Simulation summary

| Crystal | Case | Theory | Remark | Binding energy of the reactant on the surface before reaction (negative if bound) [eV] | Reaction energy relative to the separated reactants [eV] |
|---|---|---|---|---|---|
| Si(100)-(2×1) surface with every surface dimer terminated by one Cl per atom | etch step (*Si)2SiCl2 + H(g) → (*Si)SiHCl2 + *Si• (H• breaking the Si-Si back bond; once the site has reacted with 1 Cl2), surface unit cell of 1.18 nm² | r2SCAN+rVV10 | not checked against measurements; includes the strain of a crowded layer | -0.07 | -2.39 |